{"compound": "H/Ge(111) at a coverage of one H on every top-layer Ge atom", "system": "etch step (*Ge)GeH2Cl + H2O(g) → *GeH + GeH2Cl(OH)(g) (H2O breaking the last Ge-Ge back bond), 1.25 nm² surface cell", "method": "r2SCAN+rVV10", "change in the cell's outward dipole (at the transition state, from the surface before the step) [e Å]": 0.48, "Hirshfeld charge of the reacting O atom (at the transition state) [e]": -0.16, "Hirshfeld charge of the reacting H atom (at the transition state) [e]": 0.09, "change in the cell's outward dipole (after the step, with any gaseous product gone, from the surface before the step) [e Å]": 0.17}